DFT results

When CoMgAs (0 1 0) (space group Pnma, orthorhombic) (film 5.9 angstroms in thickness) is calculated with HISS (remark: doubtful: it includes the strain energy of another functional's geometry), the surface energy is 1.27 J/m².